Calculated properties

crystal	system	method	remark	result
aqueous cleavage of the Ge-F bond of [GeF5-F]²⁻ by water	3 further explicit waters, in pure water, dissociative path	PBE0-D3(BJ)/SMD//B3LYP-D4	this method missed its lab check; in ωB97M-V/SMD it lies below a neighboring minimum, so is no barrier from that side; continuum solvation is poor at so high a charge	G_rel(TS2) at 25 °C (Ge–O bond making, isolated reactants = 0) 77.2 kJ/mol
oxidation of the Ge–Si linkage in the SiGe model compound Ge(GeH3)(SiH3)(OH)–SiH3 with AcOOH in H2O	3 further explicit waters, etchant at 1 mol/L, multistep oxidation	LC-ωPBE-D3(BJ)/SMD//B3LYP-D4	this method missed its lab check; in ωB97M-V/SMD it lies below a neighboring minimum, so is no barrier from that side	Gibbs free energy change from the isolated reactants to the second transition state (hydrogen transfer) at 25 °C 71.8 kJ/mol
the aqueous cleavage of the Sn-O bond of Sn(OH)2F-OSn(OH)3 (a cluster model of SnO2) by HF with H3O⁺	3 further explicit waters, etchant at 1 mol/L, its parts already together, a path on which the metal first binds the new group	PBE0-D3(BJ)/SMD//B3LYP-D4	this method missed its lab check; in ωB97M-V/SMD it lies below a neighboring minimum, so is no barrier from that side; includes the metal's uptake of water; the metal may hold too few waters; forms with a further bridge, which can be much lower, were left out	TS2 free energy vs. free reactants (2 H transfers, 25 °C) -84.6 kJ/mol
water-induced Ga–As bond scission in aqueous Ga(OH)2(H2O)-AsH2 (a molecular model of GaAs)	3 further explicit waters, in pure water, hydrolysis	LC-ωPBE-D3(BJ)/SMD//B3LYP-D4	this method missed its lab check; no saddle was found, so a constrained structure stands in for it; includes the metal's uptake of water; the metal may hold too few waters	G_rel(TS2) at 25 °C (Ga–As bond rupture, isolated reactants = 0) 89.6 kJ/mol
aqueous cleavage of the Si-O bond of Si(OH)-O at a corner of the prism Si6O9, on the edge between its two triangles, whose other corners bear H (a cluster model of SiO2) by water	3 further explicit waters, in pure water, associative path	ωB97M-V/SMD//B3LYP-D4	this method missed its lab check; in ωB97M-V/SMD it lies below a neighboring minimum, so is no barrier from that side	TS2 free energy vs. free reactants (2 H transfers, 25 °C) 75.5 kJ/mol
Si-Si bond-breaking attack of HF2⁻(aq) on the Si(SiH3)2(OH)-SiH3 cluster model of silicon	1 further explicit water, etchant at 1 mol/L, associative path	ωB97M-V/SMD//B3LYP-D4	this method missed its lab check; no saddle was found, so a constrained structure stands in for it; with so few waters the separated reactants lie too high, so the etchant seems too reactive	Gibbs free energy ΔG at 25 °C of the second transition state, in which the Si–Si bond breaks, referenced to infinitely separated reactants 73.9 kJ/mol
oxidation of the Si-Si bond in the silicon cluster model SiF3-SiH3 by H2O2 in aqueous solution	3 further explicit waters, etchant at 1 mol/L, multistep oxidation	PBE0-D3(BJ)/SMD//B3LYP-D4	this method missed its lab check; in ωB97M-V/SMD it lies below a neighboring minimum, so is no barrier from that side	Gibbs free energy change from the isolated reactants to the second transition state (hydrogen transfer) at 25 °C 28.1 kJ/mol
aqueous Si–H hydrolysis on silicon with HF as promoter (cluster model: Si(SiH3)3-H)	3 further explicit waters, etchant at 1 mol/L, associative path	ωB97M-V/C-PCM//B3LYP-D4	this method missed its lab check; in ωB97M-V/SMD it lies below a neighboring minimum, so is no barrier from that side	free energy of the second transition state (Si–H bond breaking and hydrogen transfer) with respect to the isolated reactants at 25 °C 140.4 kJ/mol
water-induced Ge–Si bond scission in aqueous GeH2(SiH3)-SiH3 (a molecular model of SiGe)	3 further explicit waters, in pure water, direct path with no adduct	DLPNO-CCSD(T)/CBS//B3LYP-D4 plus ωB97M-V/SMD solvation	this method missed its lab check; in ωB97M-V/SMD it lies below a neighboring minimum, so is no barrier from that side	TS2 free energy vs. free reactants (2 H transfers, 25 °C) 203.3 kJ/mol
aqueous cleavage of the Si-N bond of Si(NH2)2F-NHSiH3 (a cluster model of silicon nitride) by acetic acid	3 further explicit waters, etchant at 1 mol/L, associative path	r²SCAN-D4/SMD//B3LYP-D4	this method missed its lab check; in ωB97M-V/SMD it lies below a neighboring minimum, so is no barrier from that side	Gibbs free energy change from the isolated reactants to the second transition state (hydrogen transfer) at 25 °C -15.1 kJ/mol; free energy ΔG at 25 °C of transition state 5 (transfer of hydrogen) relative to the free reactants -24.0 kJ/mol
aqueous cleavage of the Ge-O bond of GeH2(GeH3)-OH (a cluster model of germanium) by HF with H3O⁺	3 further explicit waters, etchant at 1 mol/L, its parts already together, associative path	ωB97M-V/SMD//B3LYP-D4	this method missed its lab check; no saddle was found, so a constrained structure stands in for it	G_rel(TS2) at 25 °C (Ge–O bond rupture, isolated reactants = 0) 10.9 kJ/mol
the aqueous cleavage of the Si-Si bond of SiH2(OH)-SiH2SiH3 (a cluster model of silicon) by OH⁻	3 further explicit waters, etchant at 1 mol/L, associative path	r²SCAN-D4/SMD//B3LYP-D4	this method missed its lab check; in ωB97M-V/SMD it lies below a neighboring minimum, so is no barrier from that side	Gibbs free energy ΔG at 25 °C of the second transition state, in which the Si–Si bond breaks, referenced to infinitely separated reactants 16.7 kJ/mol
the aqueous cleavage of the Si-O bond of Si(OSiH3)3-OH (a cluster model of SiO2) by F⁻ with NH4⁺	3 further explicit waters, etchant at 1 mol/L, its parts already together, associative path	ωB97M-V/SMD//B3LYP-D4	this method missed its lab check; in ωB97M-V/SMD it lies below a neighboring minimum, so is no barrier from that side; a structure keeps a stray imaginary mode	Gibbs free energy change from the isolated reactants to the second transition state (hydrogen transfer) at 25 °C 42.7 kJ/mol
hydrolytic cleavage of the silicon–carbon bond in Si(CH2SiH3)(OH)2-CH2SiH3 (a molecular model for SiC or SiCO) by H3O⁺ in aqueous acid	3 further explicit waters, etchant at 1 mol/L, direct path with no adduct	LC-ωPBE-D3(BJ)/SMD//B3LYP-D4	this method missed its lab check; no saddle was found, so a constrained structure stands in for it; probably too high, as the hydronium must stay beside the bond	Gibbs energy of the second transition state relative to the separated reactants (Si-O forms and Si-C breaks, 25 °C) 157.6 kJ/mol
H3PO4-assisted hydrolysis of the Si-O bond in SiF3-OB(OH)2 (a borosilicate glass cluster model) in aqueous solution	3 further explicit waters, etchant at 1 mol/L, associative path	LC-ωPBE-D3(BJ)/SMD//B3LYP-D4	this method missed its lab check; in ωB97M-V/SMD it lies below a neighboring minimum, so is no barrier from that side	Gibbs free energy change from the isolated reactants to the second transition state (hydrogen transfer) at 25 °C 14.6 kJ/mol; G(TS3, H transfer) − G(isolated reactants) at 25 °C 34.0 kJ/mol
the aqueous cleavage of the In-P bond of In(OH)2(H2O)-PH2 (a cluster model of InP) by water (helped by NH3)	3 further explicit waters, etchant at 1 mol/L, hydrolysis	r²SCAN-D4/SMD//B3LYP-D4	this method missed its lab check; in ωB97M-V/SMD it lies below a neighboring minimum, so is no barrier from that side; includes the metal's uptake of water; the metal may hold too few waters	G_rel(TS2) at 25 °C (In–P bond rupture, isolated reactants = 0) 16.5 kJ/mol
hydrolytic B-O cleavage of B(OH)2-OSi(OH)3 (a cluster representing borosilicate glass) by aqueous acid (H3O⁺)	1 further explicit water, etchant at 1 mol/L, associative path	PBE0-D3(BJ)/SMD//B3LYP-D4	this method missed its lab check; in ωB97M-V/SMD it lies below a neighboring minimum, so is no barrier from that side; with so few waters the separated reactants lie too high, so the etchant seems too reactive	Gibbs free energy change from the isolated reactants to the second transition state (hydrogen transfer) at 25 °C 68.4 kJ/mol
H3O⁺-promoted hydrolysis of the Si–N bond of the Si3N4 model cluster Si(NH2)(OH)2-NH2 in water	3 further explicit waters, etchant at 1 mol/L, associative path	LC-ωPBE-D3(BJ)/SMD//B3LYP-D4	this method missed its lab check; in ωB97M-V/SMD it lies below a neighboring minimum, so is no barrier from that side	Gibbs free energy change from the isolated reactants to the second transition state (hydrogen transfer) at 25 °C -9.0 kJ/mol; free energy at 25 °C of the third activated complex (2 hydrogen transfers) with the separated reactants taken as zero -8.7 kJ/mol
HF-mediated Si–O bond scission in the SiO2 model cluster Si(OH)3-OSiH3 in water	2 further explicit waters, etchant at 1 mol/L, associative path	DLPNO-CCSD(T)/CBS//B3LYP-D4 plus ωB97M-V/SMD solvation	this method missed its lab check; in ωB97M-V/SMD it lies below a neighboring minimum, so is no barrier from that side	Gibbs free energy change from the isolated reactants to the second transition state (hydrogen transfer) at 25 °C 53.3 kJ/mol; G(TS3, Si-O breaking) − ΣG(isolated reactants) at 25 °C 43.0 kJ/mol
oxidation of the Ga–N bond in the GaN cluster model GaCl2(H2O)-NH2 by H2O2 in aqueous solution	3 further explicit waters, etchant at 1 mol/L, multistep oxidation	ωB97M-V/SMD//B3LYP-D4	this method missed its lab check; probably too high, as this functional overestimates saddles with a long O-O bond; includes the metal's uptake of water; the metal may hold too few waters	Gibbs energy of the second transition state relative to the separated reactants (Ga-O forms, N-O forms, Ga-N breaks and O-O breaks, 25 °C) 165.5 kJ/mol
HF2⁻-induced Ge–Ge cleavage of GeHF2-GeH3 in water (cluster model for Ge)	3 further explicit waters, etchant at 1 mol/L, associative path	r²SCAN-D4/SMD//B3LYP-D4	this method missed its lab check; in ωB97M-V/SMD it lies below a neighboring minimum, so is no barrier from that side	relative Gibbs energy of TS2 at 25 °C (forming Ge–F bond, 2 H transfers, separated reactants = 0) 42.3 kJ/mol
Si–O bond cleavage in the silicon oxynitride cluster model Si(NH2)(OH)2-OSiH3 by H3PO4 in aqueous solution	3 further explicit waters, etchant at 1 mol/L, associative path	ωB97M-V/C-PCM//B3LYP-D4	this method missed its lab check; in ωB97M-V/SMD it lies below a neighboring minimum, so is no barrier from that side	Gibbs free energy change from the isolated reactants to the second transition state (hydrogen transfer) at 25 °C 21.6 kJ/mol
the aqueous cleavage of the Si-H bond of SiH(SiH3)2-H (a cluster model of silicon) by NH3	3 further explicit waters, etchant at 1 mol/L, direct path with no adduct	DLPNO-CCSD(T)/CBS//B3LYP-D4 plus ωB97M-V/SMD solvation	this method missed its lab check; in ωB97M-V/SMD it lies below a neighboring minimum, so is no barrier from that side	Gibbs free energy change from the isolated reactants to the second transition state (hydrogen transfer) at 25 °C 161.6 kJ/mol
reaction of Si(OSiH3)3–OH (model compound for SiO2) with HF and the H3O⁺ ion that cleaves the Si–O linkage in water	3 further explicit waters, etchant at 1 mol/L, its parts already together, associative path	DLPNO-CCSD(T)/CBS//B3LYP-D4 plus ωB97M-V/SMD solvation	this method missed its lab check; in ωB97M-V/SMD it lies below a neighboring minimum, so is no barrier from that side	Gibbs free energy change from the isolated reactants to the second transition state (hydrogen transfer) at 25 °C 49.6 kJ/mol